First-principles data

RuO2 (P42/mnm), F substituting for O, 1 in 16; PBEsol; substitution energy: -0.33 eV
Ag3NO3Se (R3c), Be at the N position (Be_N), 1-in-4 replacement; r2SCAN+rVV10; substitution energy: 0.64 eV
ZrBaN2 (I-42d), C at the N position (C_N), 25% C substitution; PBEsol; net spin moment of the cell: 0.974 μB; largest spin moment on one atom: 0.413 μB
Mg2Pt5Sb (Pbam), neutral Pt vacancy (site 2 of 3), 32-atom cell; LDA; density of states within about 0.4 eV of the Fermi level: 0.363 states/eV per atom
GaRuSr4O8 (Cmmm); LDA (remark: not the ground state; doubtful: it includes the strain energy of another functional's geometry); energy of formation: -2.63 eV/atom
Ca5H5BrCl9 (P1), middle dopant pair; HSE06 (remark: doubtful: it includes the strain energy of another functional's geometry); interaction energy of the pair (negative for attraction): -0.001 eV
Ag3Pt2Sc2Hf (Amm2); r2SCAN+rVV10 (remark: doubtful: it includes the strain energy of another functional's geometry); energy of formation: -0.69 eV/atom
SbSeO (C2); MACE-MPA-0+D3(BJ) (machine-learned potential) (remark: doubtful: it relaxed to a cell whose proportions differ from the given one's by over 8%); energy of formation: -0.87 eV/atom
CoPtNi2Al2 (P4mm), (110) surface, 4.0 Å film; HSE06 (remark: doubtful: the cells may be in different spin or electronic states, so their differences needn't come from the stated change); net moment: 0.48 μB/atom
LaK2O6At (Fm-3m); LAK (remark: doubtful: it includes the strain energy of another functional's geometry); energy of formation: -1.89 eV/atom
Cu3AuBa2As4 (P-4m2), neutral vacant As site (Va_As) (site 2 of 3), 40-atom cell, chemical potentials of the pure elements; SevenNet-l3i5 (machine-learned potential); defect formation energy: 0.50 eV
GeSeTe (P21/m), sheet, 1-layer slab; rVV10; electron affinity: 4.52 eV